Within optB86b-vdW, a two-quintuple-layer α-In2Se3 slab with stacking sequence AcBbA-BcCaB and both tetrahedral sides adjoining the van der Waals gap (stacking listed bottom to top, anions in uppercase) (remark: not checked against measurements; a layer's own planes slip at some shifts, so it may keep its form only by symmetry) is found to have an electrostatic potential step Δφ across the slab (vacuum above minus below) of -10.3 mV, an interlayer shear frequency ωS in the rigid-layer model of 12.0 cm⁻¹, a LB mode frequency (rigid-layer approximation) of 21.0 cm⁻¹ and an average electrostatic potential at the top-layer atoms relative to the bottom-layer atoms of -10.8 mV.